{"compound": "Mo4STe7", "space_group": "No. 6", "system": "+2.4% shear strain between [100] and [001]", "method": "PBE0@PBE", "calculated smallest direct gap [eV]": 1.832}
{"compound": "HfZr2SnS8", "space_group": "No. 82", "system": "at 4 GPa", "method": "DFT (PBE)", "hole mass (harmonic mean over directions) [m_e]": 0.512}